Simulation summary

crystal, case, functional, remark, anharmonic vibrational frequency in the Morse approximation [cm-1]
β-phase Si3N4 (0001) surface with areal densities of 6.0 NH2/nm² and 6.0 NH/nm², "band of the antisymmetric N-H stretch of weakly hydrogen-bonded NH2 bonded to Si (the lower in wavenumber of 2 such; one mode per cell) at the reacting site after the step Mo(CO)6 → Mo(CO)5* + CO, 1.5 nm² surface cell", r2SCAN+rVV10, such values missed their lab check in r2SCAN+rVV10; the product may have lower forms; rough for a hydrogen-bonded group, 3442
α-cristobalite SiO2(101) with 4.9 single silanols per nm², "band of the O-H stretch of weakly hydrogen-bonded OH bonded to Si (one mode per cell) at the reacting site before the step O-H* + Hf(NEtMe)4 → O-Hf(NEtMe)3* + HNEtMe, 1.6 nm² cell", r2SCAN+rVV10, such values missed their lab check in r2SCAN+rVV10; rough for a hydrogen-bonded group, 3500
hydroxyl-covered (0001) face of alpha-Al2O3 with 15.3 bridged OH groups/nm², "band of the O-H stretch of hydrogen-bonded OH bonded to two Al (the 2nd highest in wavenumber of 3 such; 3 modes per cell) at the reacting site after the step O-H* + MoF6 → O-MoF5* + HF, 1.4 nm² surface cell", r2SCAN+rVV10, such values missed their lab check in r2SCAN+rVV10; the product may have lower forms; rough for a hydrogen-bonded group, 3570
AlN(10-10) with all Al on-top sites singly occupied by NH2 and all N on-top sites by H, "band of the N-H stretch of hydrogen-bonded NH bonded to three Al (one mode per cell) at the reacting site after the step N-H* + HfCl4 → N-HfCl3* + HCl, 0.9 nm² surface cell", r2SCAN+rVV10, noisy force constants; the product may have lower forms; rough for a hydrogen-bonded group, 2930